DFT results

bare rutile SnO2(110), ordered monolayer of the sulfonic acid C6H6O3S (R-SO3H → RSO3* + H*, R = phenyl, H* on a surface anion) by r2SCAN+rVV10 on rev-vdW-DF2 geometries (remark: not checked against measurements; sensitive to the slab's thickness; a small difference, which magnifies errors) -> reaction energy ΔEr per molecule inserted into the monolayer (from 2.33 to 3.11 molecules/nm², negative if downhill) -2.2 eV
bare Ir(111) surface, ordered monolayer of the carboxylic acid C12H24O3 (R-COOH → RCOO* + ½ H2, R = 11-hydroxyundecyl) by r2SCAN+rVV10 on rev-vdW-DF2 geometries (remark: not checked against measurements; a thicker slab probably binds a little more strongly; a small difference, which magnifies errors) -> reaction energy ΔEr per molecule inserted into the monolayer (from 3.93 to 4.49 molecules/nm², negative if downhill) -2.1 eV, reaction energy ΔEr per molecule inserted into the monolayer (from 4.49 to 5.24 molecules/nm², negative if downhill) -1.3 eV
bare (10-10)-oriented AlN surface, ordered monolayer of the phosphonic acid C18H39O3P (R-PO(OH)2 → RPO3H* + H*, R = octadecyl, H* on a surface anion) by BEEF-vdW on rev-vdW-DF2 geometries (remark: not checked against measurements; a small difference, which magnifies errors; at one density or more, protons moved, so the layer isn't quite the equation's product) -> reaction energy ΔEr per molecule inserted into the monolayer (from 2.59 to 3.24 molecules/nm², negative if downhill) -7.2 eV
bare Re(0001) surface, ordered monolayer of the carboxylic acid C13H26O2 (R-COOH → RCOO* + ½ H2, R = dodecyl) by optB88-vdW on rev-vdW-DF2 geometries (remark: not checked against measurements; a small difference, which magnifies errors) -> reaction energy ΔEr per molecule inserted into the monolayer (from 3.81 to 4.36 molecules/nm², negative if downhill) -2.9 eV, reaction energy ΔEr per molecule inserted into the monolayer (from 4.36 to 5.08 molecules/nm², negative if downhill) -2.6 eV
bare Ni(111) surface, ordered monolayer of the alcohol C10H5F17O (R-OH → RO* + ½ H2, R = 1H,1H,2H,2H-perfluorodecyl) by BEEF-vdW on rev-vdW-DF2 geometries (remark: not checked against measurements; a small difference, which magnifies errors) -> reaction energy ΔEr per molecule inserted into the monolayer (from 2.40 to 2.75 molecules/nm², negative if downhill) -1.2 eV, reaction energy ΔEr per molecule inserted into the monolayer (from 2.75 to 3.21 molecules/nm², negative if downhill) -0.4 eV
bare Ru(0001) surface, ordered monolayer of the carboxylic acid C7H5F9O2 (R-COOH → RCOO* + ½ H2, R = 1H,1H,2H,2H-perfluorohexyl) by rev-vdW-DF2 (remark: not checked against measurements; a small difference, which magnifies errors) -> reaction energy ΔEr per molecule inserted into the monolayer (from 2.27 to 2.65 molecules/nm², negative if downhill) -1.8 eV, reaction energy ΔEr per molecule inserted into the monolayer (from 2.65 to 3.17 molecules/nm², negative if downhill) -1.7 eV
bare W(110) surface, ordered monolayer of the amine C6H7N (R-NH2 → RNH2*, R = phenyl) by rev-vdW-DF2 (remark: not checked against measurements; a small difference, which magnifies errors; at one density or more, a ring has leant over, and binds through its carbons) -> reaction energy ΔEr per molecule inserted into the monolayer (from 3.54 to 4.04 molecules/nm², negative if downhill) 0.7 eV
bare Cu(110) surface, ordered monolayer of the amine C18H39N (R-NH2 → RNH2*, R = octadecyl) by optB88-vdW on rev-vdW-DF2 geometries (remark: not checked against measurements; a thicker slab binds a little more weakly; a small difference, which magnifies errors) -> reaction energy ΔEr per molecule inserted into the monolayer (from 3.72 to 4.46 molecules/nm², negative if downhill) -3.1 eV, reaction energy ΔEr per molecule inserted into the monolayer (from 4.46 to 5.58 molecules/nm², negative if downhill) -2.4 eV
adsorbate-free β-phase Ga2O3(010), ordered monolayer of the sulfonic acid C4H10O3S (R-SO3H → RSO3* + H*, R = butyl, H* on a surface anion) by rev-vdW-DF2 (remark: not checked against measurements; the uncoated surface has a lower, rebuilt form; a small difference, which magnifies errors) -> reaction energy ΔEr per molecule inserted into the monolayer (from 1.46 to 2.91 molecules/nm², negative if downhill) -2.7 eV, reaction energy ΔEr per molecule inserted into the monolayer (from 2.91 to 4.37 molecules/nm², negative if downhill) -2.4 eV
bare (100)-oriented TiC surface, ordered monolayer of the amine C12H27N (R-NH2 → RNH2*, R = dodecyl) by optB88-vdW on rev-vdW-DF2 geometries (remark: not checked against measurements; a small difference, which magnifies errors) -> reaction energy ΔEr per molecule inserted into the monolayer (from 3.57 to 4.29 molecules/nm², negative if downhill) -1.8 eV, reaction energy ΔEr per molecule inserted into the monolayer (from 4.29 to 5.36 molecules/nm², negative if downhill) -2.0 eV
bare (100)-oriented TiN surface, ordered monolayer of the alkyne C20H38 (R-C≡CH → RCC* + ½ H2, R = octadecyl) by rev-vdW-DF2 (remark: not checked against measurements; a small difference, which magnifies errors) -> reaction energy ΔEr per molecule inserted into the monolayer (from 3.20 to 3.74 molecules/nm², negative if downhill) -1.4 eV, reaction energy ΔEr per molecule inserted into the monolayer (from 3.74 to 4.48 molecules/nm², negative if downhill) -1.9 eV
pristine m-ZrO2(001), ordered monolayer of the alcohol C4H10O (R-OH → RO* + H*, R = butyl, H* on a surface anion) by rev-vdW-DF2 (remark: not checked against measurements; the surface may rebuild to a lower form; a small difference, which magnifies errors) -> reaction energy ΔEr per molecule inserted into the monolayer (from 2.48 to 3.73 molecules/nm², negative if downhill) -2.1 eV
bare (101)-oriented anatase TiO2 substrate, ordered monolayer of the carboxylic acid C12H25NO2 (R-COOH → RCOO* + H*, R = 11-aminoundecyl, H* on a surface anion) by BEEF-vdW on rev-vdW-DF2 geometries (remark: not checked against measurements; a small difference, which magnifies errors) -> reaction energy ΔEr per molecule inserted into the monolayer (from 2.58 to 3.45 molecules/nm², negative if downhill) -2.2 eV, reaction energy ΔEr per molecule inserted into the monolayer (from 3.45 to 5.17 molecules/nm², negative if downhill) -0.9 eV
pristine (0001) face of the α polymorph of Al2O3, ordered monolayer of the carboxylic acid C12H24O2 (R-COOH → RCOO* + H*, R = undecyl, H* on a surface anion) by optB88-vdW on rev-vdW-DF2 geometries (remark: not checked against measurements; a small difference, which magnifies errors) -> reaction energy ΔEr per molecule inserted into the monolayer (from 2.56 to 3.41 molecules/nm², negative if downhill) -3.8 eV
bare Ag(111) surface, ordered monolayer of the phosphonic acid C11H23O3P (R-PO(OH)2 → RPO3H* + ½ H2, R = undec-10-enyl) by BEEF-vdW on rev-vdW-DF2 geometries (remark: not checked against measurements; a small difference, which magnifies errors) -> reaction energy ΔEr per molecule inserted into the monolayer (from 3.47 to 3.97 molecules/nm², negative if downhill) -1.7 eV, reaction energy ΔEr per molecule inserted into the monolayer (from 3.97 to 4.63 molecules/nm², negative if downhill) 0.0 eV
bare Nb(110) surface, ordered monolayer of the amine C4H11N (R-NH2 → RNH2*, R = butyl) by r2SCAN+rVV10 on rev-vdW-DF2 geometries (remark: not checked against measurements; a small difference, which magnifies errors) -> reaction energy ΔEr per molecule inserted into the monolayer (from 3.72 to 4.34 molecules/nm², negative if downhill) -1.1 eV, reaction energy ΔEr per molecule inserted into the monolayer (from 4.34 to 5.21 molecules/nm², negative if downhill) -0.5 eV
bare hexagonal La2O3(0001), ordered monolayer of the amine C8H19N (R-NH2 → RNH2*, R = octyl) by r2SCAN+rVV10 on rev-vdW-DF2 geometries (remark: not checked against measurements; a small difference, which magnifies errors) -> reaction energy ΔEr per molecule inserted into the monolayer (from 2.99 to 3.74 molecules/nm², negative if downhill) -1.5 eV, reaction energy ΔEr per molecule inserted into the monolayer (from 3.74 to 4.99 molecules/nm², negative if downhill) -0.4 eV
bare RuAl(110), ordered monolayer of the alcohol C12H26O (R-OH → RO* + ½ H2, R = dodecyl) by BEEF-vdW on rev-vdW-DF2 geometries (remark: not checked against measurements; r2SCAN+rVV10's magnetism here may be an artefact; a small difference, which magnifies errors) -> reaction energy ΔEr per molecule inserted into the monolayer (from 3.19 to 3.99 molecules/nm², negative if downhill) -1.9 eV, reaction energy ΔEr per molecule inserted into the monolayer (from 3.99 to 5.32 molecules/nm², negative if downhill) -0.6 eV
bare Ta(110) surface, ordered monolayer of the carboxylic acid C13H23F3O2 (R-COOH → RCOO* + ½ H2, R = 12,12,12-trifluorododecyl) by rev-vdW-DF2 (remark: not checked against measurements; a small difference, which magnifies errors; at one density or more, a carboxylate has bent over, and binds through its carbon too) -> reaction energy ΔEr per molecule inserted into the monolayer (from 3.26 to 3.72 molecules/nm², negative if downhill) -2.9 eV, reaction energy ΔEr per molecule inserted into the monolayer (from 3.72 to 4.35 molecules/nm², negative if downhill) -3.2 eV
pristine m-HfO2(-111), ordered monolayer of the phosphonic acid C6H2F5O3P (R-PO(OH)2 → RPO3H* + H*, R = pentafluorophenyl, H* on a surface anion) by rev-vdW-DF2 (remark: not checked against measurements; a small difference, which magnifies errors; at one density or more, protons moved, so the layer isn't quite the equation's product) -> reaction energy ΔEr per molecule inserted into the monolayer (from 2.29 to 3.44 molecules/nm², negative if downhill) -2.6 eV
bare Au(111) surface, ordered monolayer of the phosphonic acid C11H26NO3P (R-PO(OH)2 → RPO3H* + ½ H2, R = 11-aminoundecyl) by optB88-vdW on rev-vdW-DF2 geometries (remark: not checked against measurements; without the herringbone reconstruction; a small difference, which magnifies errors) -> reaction energy ΔEr per molecule inserted into the monolayer (from 3.43 to 3.92 molecules/nm², negative if downhill) -1.9 eV, reaction energy ΔEr per molecule inserted into the monolayer (from 3.92 to 4.58 molecules/nm², negative if downhill) -2.4 eV
bare Al(111), ordered monolayer of the alkyne C6H10 (R-C≡CH → RCC* + ½ H2, R = butyl) by optB88-vdW on rev-vdW-DF2 geometries (remark: not checked against measurements; a thicker slab binds a little more weakly; a small difference, which magnifies errors) -> reaction energy ΔEr per molecule inserted into the monolayer (from 3.63 to 4.15 molecules/nm², negative if downhill) -1.2 eV, reaction energy ΔEr per molecule inserted into the monolayer (from 4.15 to 4.84 molecules/nm², negative if downhill) -0.5 eV
bare (100)-oriented MgO surface, ordered monolayer of the thiol C10H5F17S (R-SH → RS* + H*, R = 1H,1H,2H,2H-perfluorodecyl, H* on a surface anion) by optB88-vdW on rev-vdW-DF2 geometries (remark: not checked against measurements; a small difference, which magnifies errors; at one density or more, protons moved, so the layer isn't quite the equation's product) -> reaction energy ΔEr per molecule inserted into the monolayer (from 2.84 to 3.25 molecules/nm², negative if downhill) -1.1 eV, reaction energy ΔEr per molecule inserted into the monolayer (from 3.25 to 3.79 molecules/nm², negative if downhill) -2.8 eV
bare Pt(111) surface, ordered monolayer of the thiol C2H6S (R-SH → RS* + ½ H2, R = ethyl) by optB88-vdW on rev-vdW-DF2 geometries (remark: not checked against measurements; a small difference, which magnifies errors) -> reaction energy ΔEr per molecule inserted into the monolayer (from 3.75 to 4.28 molecules/nm², negative if downhill) -1.5 eV, reaction energy ΔEr per molecule inserted into the monolayer (from 4.28 to 5.00 molecules/nm², negative if downhill) -1.3 eV